crystal & symmetry & theory & electronic permittivity & measured \\
\hline
kyawthuite (BiSbO4) & C2/c & revPBE+D3 & 5.62 & - \\
orthorhombic Sb$_{2}$S$_{3}$ & - & revPBE+D3 & 16.1 & electronic permittivity = 9.5 (along c, 320 K, infrared reflectance) \\
BaGa2Si2O8 & C2/c & revPBE & 2.81 & - \\
CaTa$_{4}$O$_{11}$ & No. 182 & revPBE & 5.14 & - \\